First-principles data

HSE06 at r2SCAN's lattice predicts that the $\mathrm{Al_{Si}}$-$\mathrm{As_{Si}}$ complex in quartz (SiO$_2$) (#154) (charge 0, C1 symmetry) has an average Al–O bond length over 3 bonds to the defect Al of 1.713 Å. r²SCAN predicts that Al on Ga's site next to a vacancy of Zn in InGaZnO4 (P2/m) (Ga and Zn ordered in rows, charge -2, C1 symmetry) has an average Al–O bond length over 3 bonds to the defect Al of 1.804 Å and a total spin moment m$_{spin}$ of 0 μ_B. RPBE at r2SCAN's lattice gives the $\mathrm{Al_{Ga}}$-$\mathrm{Ga_{i}}$ complex in monoclinic Ga$_2$O$_3$ (charge +1, at a 4-fold site of Ga, Cs symmetry) (remark: the structure may be metastable in r2SCAN) an average Al–O bond length over 3 bonds to the defect Al of 1.745 Å. r²SCAN predicts that the $\mathrm{Al_{Y}}$-$\mathrm{Zr_{Y}}$ complex in cubic Y$_2$O$_3$ (charge -1, C1 symmetry) (remark: the structure may be metastable in r2SCAN) has an average Al–O bond length over 3 bonds to the defect Al of 1.840 Å and a total spin moment m$_{spin}$ of 0 μ_B.